[RPBE] AlNTi₂ in P6₃/mmc, no. 194, MAX-phase structure, in tension along [10-10], other stresses relaxed: true tensile stress (at 1% tensile strain) = 2.61 GPa, true tensile stress (at 2.5% tensile strain) = 6.21 GPa, true tensile stress (at 5% tensile strain) = 11.2 GPa, true tensile stress (at 7.5% tensile strain) = 15.0 GPa, true tensile stress (at 10% tensile strain) = 17.7 GPa, true tensile stress (at 12.5% tensile strain) = 19.6 GPa
[r²SCAN+rVV10] a regular Si-O bond near the interface of HfSiO4 on Si(001), 0.1 Å into the Si from interface 1, the upper (001) face of Si against HfSiO4, total charge 0, reaction: Si-O + HF → Si-F + H-O (remark: one path at one site in one model; not checked against measurements): forward barrier = 1.62 eV
[DD-r²SCAN] zinc-blende GaP in F-43m, Pd on Ga's site, net spin 3 μB at charge 0 and 2 μB at charge -1 (remark: the spin is unsure; such values missed their lab check): relaxation energy (charge 0, from the geometry of charge -1) = 0.20 eV, Huang Rhys factor (charge 0, from the geometry of charge -1) = 12, effective phonon energy (charge 0, along the 0/-1 configuration coordinate) = 15 meV, relaxation energy (charge -1, from the geometry of charge 0) = 0.18 eV, Huang Rhys factor (charge -1, from the geometry of charge 0) = 11, effective phonon energy (charge -1, along the 0/-1 configuration coordinate) = 15 meV
[HSE06 on r²SCAN geometries] amorphous Ga2O3, Ga atom (neighbours O at 1.88, 1.88, 2.04 and 2.05 Å; H at 1.55 Å; nearest metal Ga at 2.89 Å; 1.55 Å from the defect) at an O vacancy holding one H (charge -1; as H on metal; the missing O was bonded to 3 Ga; nearest metals Ga at 1.5 Å, Ga at 1.8 Å, Ga at 2.2 Å, Ga at 3.3 Å and Ga at 3.4 Å) (remark: such values missed their lab check; a learned potential made the glass; metals trap two of the electrons): quadrupole coupling C_Q of ⁷¹Ga = -23.4 MHz, field-gradient asymmetry η = 0.73
[LAK on r²SCAN geometries] InGaZnO₄ (amorphous), O atom (bonded to 2 In and 1 Ga; 2.73 Å from the defect) at an O vacancy holding one H (charge -1; as H on metal; the missing O was bonded to 3 In and 1 Zn; nearest metals In at 2.1 Å, In at 2.1 Å, In at 2.4 Å, Zn at 2.4 Å and Zn at 3.0 Å) (remark: such values missed their lab check; a learned potential made the glass; it may ionize in a larger cell; metals trap two of the electrons, and in HSE06 such forms are almost never as stable as charge +1): quadrupole coupling C_Q of ¹⁷O = 3.77 MHz
[DD-PBE0 on HSE06 geometries] m-zirconium dioxide, Ca_Zr-N_O pair, charge +2, spin 1/2, on the O site with 3 Zr at a mean 2.09 Å, about C1 symmetry, nucleus: Zr with 7 O at 2.04 to 2.49 Å, 3.41 Å from the atom with the most spin (remark: the isotropic part is numerically unsure by about 3 MHz; the isotropic part lacks core polarization): isotropic ⁹¹Zr hyperfine coupling a = -7.03 MHz
[rev-vdW-DF2] clean W(110) surface, band of the Hf-Cl stretch of Cl bonded to Hf and W (one mode per cell) at the reacting site after the step HfCl4 → HfCl3* + Cl*, 1.1 nm² cell (remark: not checked against measurements; the product may have lower forms): infrared intensity (per cell, field normal to the surface) = 2.3 km/mol
[r²SCAN+rVV10] Co(0001) clean surface, reaction OMe* → O* + CH3* (ligand's decomposition on a metal; following MeOH → OMe* + H), 0.84 nm² cell: Bader charge of the reacting C atom at the transition state = -0.01 e, Bader charge of the reacting O atom at the transition state = -0.96 e